## cubic Cs2NbI6 (cesium niobium iodide) [Fm-3m, #225], (110) plane strained biaxially by -1.2%
PBEsol+DMFT results
largest lasting moment of a d shell in the paramagnet: 0.994 μB
largest instantaneous moment of a d shell: 1.754 μB

## hexagonal Ce2O3, (11-20) plane strained biaxially by -4.5%
DFT (PBEsol) results
lattice constant a: 3.708 Å
lattice constant c: 5.666 Å
density: 7.739 g/cm³
mean distance to the nearest neighbour: 2.310 Å
shortest distance from O to its first shell of neighbours: 2.273 Å
longest distance from O to its first shell of neighbours: 2.638 Å
experiment: unstrained Ce2O3 (P-3m1): density = 6.89 g/cm³; unstrained Ce2O3 (hexagonal, P-3m1): a = 3.888, c = 6.062 Å

## Pb2CdSnTe4 [R3m], -1% uniaxial strain along [0001]
GW (G₀W₀@PBE) results
theoretical band gap: 0.42 eV

## hexagonal Ce-Ni-Cd compound CeNiCd [P-62m, #189]
SG4 results
volume: 19.8 Å³ per atom

## monoclinic C10H10Cl4N2Zn [P21/c, #14]
r2SCAN+D3(BJ)-ATM results
formation energy: -0.36 eV per atom

## cubic ordered Mg1.75Cd0.25Si [P-43m, #215]
r2SCAN meta-GGA results
formation energy: -0.16 eV per atom

## trigonal BaCdCu2P2 (barium cadmium copper phosphide) [P-3m1, #164]
r2SCAN meta-GGA results
density of states within about 0.2 eV of the Fermi level: 0.117 states/eV per atom

## orthorhombic SrCo2GeP [Fmm2, #42], ordered I4mm structure
DFT (PBEsol) results
density of states within about 0.4 eV of the Fermi level: 0.641 states/eV per atom